Computed values

With LDA, we obtain for PbSi5C6 (C222) a CBM effective mass of 0.38 mₑ.
Calculations on RuNO2F6 (Cmmm) with r2SCAN+D3(BJ) (remark: doubtful) yield a CBM effective mass of 6.70 mₑ.
Calculations on the barium lead zirconium oxide Ba3PbZr2O9 (P-3m1) with HSE06 yield a CBM effective mass of 0.66 mₑ.
Calculations on Cs2PdClBr3 (Amm2) with r2SCAN (remark: doubtful) yield a CBM effective mass of 1.22 mₑ.
Calculations on Mg2SnSiAs4 (I-4) with PBEsol yield a CBM effective mass of 0.10 mₑ.
Calculations on Cu2Ga4As2Se3S (C2) with r2SCAN (remark: doubtful: the gap is so narrow that the bands may be inverted) yield a CBM effective mass of 0.06 mₑ.
With LDA, we obtain for TlHCl2 (R-3m) a CBM effective mass of 0.56 mₑ.
With PBEsol, we obtain for In2S2Se (Immm) (remark: doubtful) a CBM effective mass of 0.72 mₑ.